DFT results

Task: estimate the PBEsol result for TiO2 (space group Pna21) (-1% uniaxial deformation along [010]).
Answer: lowest optical phonon at the zone centre (negative if imaginary) 16.64 cm⁻¹, mean electronic relative permittivity 3.207 and long-wavelength refractive index (mean over directions) 1.791
As measured, unstrained TiO2 (phase not stated) has a refractive index of 2.7. As measured, unstrained TiO2 (rutile, P42/mnm) has an electronic permittivity of 7.33 (low temperature).

Task: estimate the TPSSh result for Pb2TiHfO6 (space group P4mm).
Answer: computed band gap 2.49 eV

Task: estimate the HSE06 result for Cu2Mg2Ca3As4 (space group P-3m1) (same cell size and shape as Sr3Mg2Cu2As4).
Answer: computed band gap 0.92 eV

Q: What does r²SCAN give for TaLi7O6 (space group R3) (+2.4% uniaxial deformation along [0001])?
A: The static permittivity is 13.1.

Task: estimate the GLLB-SC result for ZnGeN2 (space group I-42d) (-0.5% biaxial strain in the (001) plane).
Answer: computed smallest direct gap 2.800 eV
Experiment gives unstrained ZnGeN2 (orthorhombic, Pna21) a band gap of 3.3 eV (direct).

Q: What does PBEsol give for Ag4Au3 (space group Immm) (+3.6% uniaxial deformation along [010])?
A: The volume is 16.9 Å³/atom.

Q: What does PBEsol give for PdKCsI3Cl (space group Pm) (remark: doubtful)?
A: The mean electronic relative permittivity is 3.582 and the long-wavelength refractive index (mean over directions) is 1.893.

Task: estimate the r²SCAN result for Al2CuRu (space group Cmme).
Answer: energy of formation -0.54 eV/atom

Task: estimate the rSCAN result for CeFeGe3 (space group I4mm) (+1% uniaxial strain along [001]).
Answer: volume 18.0 Å³/atom

Q: What does HSE06 give for Pt2Mo-type VNi2 (space group Immm)?
A: The lowest optical phonon at the zone centre (negative if imaginary) is 183.6 cm⁻¹.

Q: What does SevenNet-0 (machine-learned potential) give for Au5Y (space group F-43m)?
A: The lowest optical phonon at the zone centre (negative if imaginary) is -34.21 cm⁻¹.

Q: What does PET-OMAD-S (machine-learned potential) give for Al2In4PSb5 (space group P3m1) (remark: without LO-TO splitting)?
A: The top optical phonon is 320 cm-1.

Q: What does rVV10 give for CS14 (space group R-3m) (at 1.5 GPa)?
A: The computed band gap is 2.03 eV.

Task: estimate the LDA result for Ag2ScNaCl6 (space group R3).
Answer: energy of formation -1.57 eV/atom

Task: estimate the PBEsol result for InRhTe2 (space group R-3m).
Answer: bulk modulus 34 GPa

Task: estimate the LDA result for BaCdGa2Al (space group I-4m2).
Answer: density of states within about 0.2 eV of the Fermi level 0.291 states/eV per atom

Q: What does HSE06 give for PbGe2F6 (space group C2/m)?
A: The computed smallest direct gap is 4.629 eV.

Q: What does vdW-DF3-opt1 give for Al3Ga2ZnMg3 (space group P-62m)?
A: The density of states within about 0.2 eV of the Fermi level is 0.313 states/eV per atom.

Task: estimate the HISS result for Zn4Hg2TeSSe4 (space group C2).
Answer: hole mass (harmonic mean over directions) 0.291 m_e, shear modulus (Hill average) 25.69 GPa, Young's modulus (Hill average) 67.74 GPa, highest zone-centre vibration of the computed cell 294.1 cm⁻¹, energy of mixing from HgZn2SSe2 and HgZn2TeSe2 in the Imm2 structure 1.799 meV/atom and Poisson's ratio (Hill average) 0.319

Q: What does r²SCAN give for Al2VZr (space group P4/mmm)?
A: The density of states within about 0.2 eV of the Fermi level is 0.616 states/eV per atom, the Drude plasma energy (mean over directions) is 4.633 eV, the Drude plasma energy (in the basal plane) is 4.663 eV, the Drude plasma energy (along c) is 4.572 eV, the resistivity times mean free path, ρλ (mean over directions) is 12.27 10⁻¹⁶ Ω m² and the resistivity times mean free path, ρλ (in the basal plane) is 11.86 10⁻¹⁶ Ω m².

Task: estimate the PBEsol result for MoTaAsP (space group Imm2).
Answer: density of states within about 0.2 eV of the Fermi level 0.380 states/eV per atom, mean Fermi velocity 4.838 10⁵ m/s, shear modulus (Hill average) 115.6 GPa, Young's modulus (Hill average) 293.5 GPa, Drude plasma energy (mean over directions) 4.122 eV and resistivity times mean free path, ρλ (mean over directions) 15.68 10⁻¹⁶ Ω m²

Q: What does rVV10 give for Zr2HfS2Se2Te2 (space group Cm) (-1.2% biaxial strain parallel to (001))?
A: The density of states within about 0.2 eV of the Fermi level is 0.191 states/eV per atom, the energy relative to the unstrained cell is 1.745 meV/atom and the mean in-plane stress, positive in tension is -0.832 GPa.

Q: What does rigid-ion Morse (force field) give for TiZrCa2O6 (space group C2/m) (remark: without LO-TO splitting)?
A: The top optical phonon is 904 cm-1.

Q: What does PBEsol give for Cu4AlGaS6 (space group Cm)?
A: The volume is 17.8 Å³/atom.

Task: estimate the optB88-vdW result for Au2CuAsSe4 (space group I-42m).
Answer: density of states within about 0.2 eV of the Fermi level 0.523 states/eV per atom

Q: What does PBEsol give for Zn2Li2RbCsO4 (space group C222) (-1% uniaxial deformation along [001])?
A: The static permittivity is 14.8.

Q: What does r2SCAN+SOC give for BaSbAs (space group Amm2) (remark: doubtful)?
A: The density of states within about 0.2 eV of the Fermi level is 0.265 states/eV per atom.

Task: estimate the r²SCAN result for ZnMg2SSeTe (space group C2).
Answer: volume 25.9 Å³/atom

Q: What does PBEsol give for Mn2La2O3Te2 (space group I4/mmm) (-1.6% biaxial strain parallel to (100))?
A: The energy relative to the unstrained cell is 3.930 meV/atom and the mean in-plane stress, positive in tension is -2.161 GPa.

Q: What does r²SCAN give for Cu2ZrNb (space group P4mm)?
A: The lowest optical phonon at the zone centre (negative if imaginary) is 136.9 cm⁻¹.

Q: What does HSE06 give for CaZn2TeO6 (space group R3)?
A: The computed smallest direct gap is 3.946 eV.

Q: What does r2SCAN-L give for Ga2InBSb4 (space group R3m) (remark: doubtful: it includes the strain energy of another functional's geometry)?
A: The energy of formation is 0.07 eV/atom.